Crystal & Symmetry & Case & Theory & Softest optical mode frequency at q = 0 (negative if unstable) [cm⁻¹] \\
\hline
chalcopyrite zinc germanium diarsenide & I-42d & -3% strain along the [100] axis, no transverse cell relaxation & HSE06 & 70.85 \\
At4Ba4Cl3F & I-42m & - & PET-MAD-S 1.6+D3(BJ) (machine-learned potential) & 31.34 \\